## palladium lead sulfide PdPbS (Pca2<sub>1</sub>)
DFT (PBEsol) results
Θ<sub>D</sub> (elastic): 232.7 K

## Mn<sub>2</sub>AlIn intermetallic (P4/mmm)
DFT (r2SCAN) results
density ρ: 6.472 g/cm3
avg. NN distance r<sub>NN</sub>: 2.821 Å
a: 4.061 Å
lattice constant c: 3.916 Å
average distance from the In site to its 12 nearest neighbors: 2.838 Å

## molybdenum trioxide-II (P2<sub>1</sub>/m), +1.5% shear, axes [100] and [010]
EV93 results
lowest photon energy hν with α ≥ 10 μm⁻¹: 3.128 eV
589 nm reflectivity: 22.07 %
n(589 nm): 2.772
589 nm extinction coefficient: 0.000
n(193 nm): 1.636
193 nm extinction coefficient: 0.953
experiment: unstrained MoO3 (Pnma): refractive index 2.3

## BaYSe<sub>2</sub>H (P4/mmm)
mBEEF results
volume: 27.0 Å³ per atom